DFT results

- hexagonal Al2Hf6Pt (No. 189), H(i)^0, vs. pure elements, 27 atoms/cell: GGA-PBEsol formation enthalpy -0.83 eV
- Rh8CoNi (P2/m): optB88-vdW D(E) averaged from about 0.4 eV below to about 0.4 eV above E_F 1.401 states/eV per atom, DOS spin polarization near E_F -7.67 %, largest atomic spin magnetic moment 1.649 μ_B
- monoclinic MoRu2Si3Zr3 (No. 8), Ta(Zr) (site 1 of 2), 1 of 9 replaced: WC D(E) averaged from about 0.4 eV below to about 0.4 eV above E_F 0.398 states/eV per atom
- tetragonal AgCo2Ni (No. 123), Fe(Ni), 1 of 8 replaced: PBEsol+DMFT maximum long-time d-shell magnetic moment in the paramagnetic phase 2.464 μ_B, maximum instantaneous local moment of a d shell 2.694 μ_B
- monoclinic CNbV (0 1 0) (No. 12), 6.0 Å slab: r²SCAN mean distance to the closest neighbouring atom 2.036 Å, z_max − z_min of the slab's atomic positions 4.570 Å, shortest interatomic distance 1.984 Å
- monoclinic AlAs2Ga8InP8 (No. 5): MACE-MPA-0 (machine-learned potential) bulk elastic modulus 79 GPa
- cubic Cu2LiSi (1 1 0) (No. 225), 8.0 Å slab: HSE12s workfunction 4.04 eV
- scheelite-type hafnium germanate, Ir(Hf), 1 of 10 replaced: DD-RSH-CAM calculated E_gap (HOMO-LUMO) 3.736 eV, total magnetic moment per cell 1 μ_B, largest atomic spin magnetic moment 0.652 μ_B
- monoclinic BiKO2 (1 0 0) (No. 15), 15.9 Å slab: LDA calculated VBM–CBM gap 1.88 eV
- MgCd3Zn2Te3Se3 (Cm): WC (remark: doubtful: it includes the strain energy of another functional's geometry) energy relative to the composition-weighted average of MgCd3Zn2Se6 and MgCd3Zn2Te6 in their Cm forms 13.70 meV per atom
- tetragonal Hg2MgTe5Zn2 (No. 119), Au(Mg), 1 of 5 replaced: GGA-PBEsol substitution energy 2.16 eV
- orthorhombic BCuSe2 (No. 33): GGA-PBEsol (remark: without LO-TO splitting) maximum zone-center phonon frequency (no LO-TO splitting) 621 cm-1
- tetragonal AgAuCl6Cs2 (No. 139), Te(Cl) (next to 1 Ag), 1 of 24 replaced: HSE06 total magnetic moment per cell 1 μ_B, largest atomic spin magnetic moment 0.622 μ_B
- Ba2Sr2IrS6 (R32): MN12-L R at 589 nm 18.86 %, refractive index at 589 nm 2.530, imaginary part of the refractive index at 589 nm 0.104, refractive index at 193 nm 2.064, imaginary part of the refractive index at 193 nm 1.402
- trigonal AgMnSe2 (10-10) (No. 164), 13.0 Å slab: optB88-vdW net magnetic moment μ 1.00 μB per atom
- cubic GaIrRhZn (No. 216), Pd(Ir), dopant: Pd, 25%: r²SCAN D(E) averaged from about 0.4 eV below to about 0.4 eV above E_F 0.214 states/eV per atom
- cubic HfV4Zr (No. 216), Ti(Hf), 1 of 4 replaced: PET-OMat-S (machine-learned potential) substitution energy 0.20 eV
- tetragonal Al3MgRu2 (No. 123), Ca(Mg), 1 of 9 replaced: HSE06 (remark: doubtful) D(E) averaged from about 0.4 eV below to about 0.4 eV above E_F 0.165 states/eV per atom
- Co2NiCu3 (P3m1), (11-20) surface, 6.2 Å film: vdW-DF-cx D(E) averaged from about 0.2 eV below to about 0.2 eV above E_F 0.980 states/eV per atom, DOS spin polarization near E_F -67.35 %, largest atomic spin magnetic moment 1.863 μ_B
- tetragonal CoFeGe2Sc (No. 119): r²SCAN atomic volume 14.7 Å3/atom
- Fe2ZnAl (I-4m2), (100) surface, 5.4 Å film: r²SCAN+rVV10 calculated VBM–CBM gap 0.00 eV
- Se2S (P21), Sb substituting for Se (site 2 of 2), 1 in 24: PBE0 calculated maximum bandgap in the neighbourhood of the Fermi energy 1.862 eV, calculated E_gap (HOMO-LUMO) 1.862 eV, total magnetic moment per cell 1 μ_B, largest atomic spin magnetic moment 0.310 μ_B
- trigonal CuLaMgP2 (11-20) (No. 156), 6.2 Å slab: GGA-PBEsol ionization energy 3.89 eV
- trigonal HfSe6Sn2 (No. 164), V(Se)^0 (site 1 of 3), vs. pure elements, 36 atoms/cell: PET-OMat-S+D3(BJ) (machine-learned potential) formation enthalpy 3.70 eV